compound  space group  case  theory  remark  surface energy σ [J/m2]  measured
PtCuAl2(100) surface  #4  d_slab = 9.5 Å  MACE-MPA-0 (machine-learned potential)  -  1.53  -
WCr2Si6(001) surface  #21  d_slab = 6.4 Å  DFT-PBEsol  doubtful  2.16  -
TaMo(100) surface  #65  d_slab = 9.6 Å  EAM (force field)  -  2.49  -
orthorhombic LaLuO3(100) surface  -  d_slab = 5.9 Å  DFT (LDA)  -  1.30  -
WTiO4(100) surface  #44  d_slab = 8.0 Å  DFT-PBEsol  -  0.60  -
TiPdSi2(010) surface  #11  d_slab = 5.3 Å  DFT-r2SCAN  -  1.45  -
TaSiC2(11-20) surface  #160  d_slab = 4.8 Å  DFT-PBE  -  1.87  -
GaAlS3(100) surface  #12  d_slab = 15.1 Å  DFT-r2SCAN  doubtful: it includes the strain energy of another functional's geometry  0.13  -
VTiO4(100) surface  #65  d_slab = 6.5 Å  DFT (LDA)  doubtful: it includes the strain energy of another functional's geometry  0.66  -
Y4InN5(010) surface  #71  d_slab = 9.7 Å  optB88-vdW  doubtful: it includes the strain energy of another functional's geometry  1.16  -
rhombohedral Bi(11-20) surface  -  d_slab = 4.6 Å  SevenNet-0 (machine-learned potential)  -  0.17  Bi (phase not stated): mean surface energy 0.5 J/m² (513 K)
ε-Fe(0001) surface  -  d_slab = 21.1 Å  SevenNet-l3i5 (machine-learned potential)  -  1.98  Fe (δ, Im-3m): mean surface energy 1.91 J/m² (at melting point, in argon, zero creep)
K3PtO2(100) surface  #136  d_slab = 9.4 Å  rev-vdW-DF2  doubtful: it includes the strain energy of another functional's geometry  0.58  -
beta-Si3N4(0001) surface  #176  d_slab = 4.4 Å  DFT (LDA)  doubtful: it includes the strain energy of another functional's geometry  3.26  Si3N4 (phase not stated): mean surface energy 1.8 J/m² (clean powder surface)
HgZnBiBr  P3m1  (11-20) surface, 9.4 Å film  DFT-PBE  -  0.05  -
thortveitite-type Cd2V2O7(110) surface  -  d_slab = 11.1 Å  PET-MAD-S 1.6 (machine-learned potential)  -  0.54  -
KYS2(11-20) surface  #166  d_slab = 6.1 Å  PET-MAD-S 1.6 (machine-learned potential)  -  0.86  -
MgCdSSe(11-20) surface  #156  d_slab = 12.5 Å  MS2  doubtful: it includes the strain energy of another functional's geometry  0.39  -
tetragonal LaC2  I4/mmm  (001) surface, 6.6 Å film  DFT-PBE  -  0.77  -
MgZnO2(11-20) surface  #156  d_slab = 6.6 Å  DFT-r2SCAN  -  1.34  -
orthorhombic Ag3Sn(100) surface  -  d_slab = 9.8 Å  DFT-PBE  -  0.54  -
fluorite-type Al2Cu(110) surface  -  d_slab = 10.1 Å  DFT-PBEsol  -  1.42  -
CaBe2Ge2(100) surface  #129  d_slab = 3.9 Å  DFT (LDA)  -  1.13  -
InGaP2  P3m1  (11-20) surface, 8.0 Å film  DFT-r2SCAN  doubtful: it includes the strain energy of another functional's geometry  0.64  -
B2 CoFe  Pm-3m  (110) surface, 4.0 Å film  DFT (LDA)  doubtful: it includes the strain energy of another functional's geometry  3.35  -
rock salt HfC(110) surface  -  d_slab = 13.0 Å  DFT-r2SCAN  doubtful: it includes the strain energy of another functional's geometry  3.93  HfC (phase not stated): mean surface energy 2.13 J/m² (1723 K, multiphase equilibrium)
BaThTe4(110) surface  #12  d_slab = 17.1 Å  DFT-PBEsol  -  0.67  -
HfTiSi2(010) surface  #11  d_slab = 3.7 Å  MACE-MPA-0 (machine-learned potential)  -  1.80  -
AgCu  P3m1  (11-20) surface, 4.1 Å film  DFT-PBEsol  -  1.34  -
B2 RhAl  Pm-3m  (110) surface, 4.2 Å film  DFT-PBEsol  doubtful: it includes the strain energy of another functional's geometry  2.38  -
Ag2S(010) surface  #63  d_slab = 14.8 Å  PET-OMat-S (machine-learned potential)  -  0.12  -
θ-TaN(11-20) surface  -  d_slab = 7.3 Å  DFT-PBE  doubtful: it includes the strain energy of another functional's geometry  3.40  -